Q: What does AM05 give for Mo2YLaO8 [I-4m2, No. 119] (remark: doubtful: it includes the strain energy of another functional's geometry)?
A: The ΔE_mix vs. I41/amd LaMoO4 and I41/amd YMoO4 is 13.48 meV per atom.